Computed values

rhombohedral Ga7GeO12 (R-3) by DFT (r2SCAN) → volume 10.2 Å³/atom